Formula & System & Functional & Remark & Shortest Hf–O bond [angstrom] & d_max(Hf–O) [angstrom] & d_Hf-F [angstrom] & Distance from Hf to the nearest F atom of the adsorbate [angstrom] & Length of the longest hafnium–fluorine bond to the adsorbed species [angstrom] \\
\hline
amorphous HfO2 with 6.7 F per nm² & surface Hf atom (bonded to 4 O and F, and to 2 F of the adsorbate; 3.3 Å below the adsorbate-free surface's top heavy atom) beside reacted NF3 (split into NO (with O from the slab, with no bond to the surface) and 3 × F (on Hf)), coverage 0.84 per nm² & r2SCAN+rVV10 & one small patch, and a learned potential made the glass; the surface is metastable, as it has a lower form; other products may be lower & 2.04 & 2.11 & 2.04 & 2.03 & 2.72 \\